Si: silicon with 2 C, 1 N and 1 H added, and 1 Si removed, structure 540ec3 was studied in PBEsol, where its energy from the start equals -1.70 eV.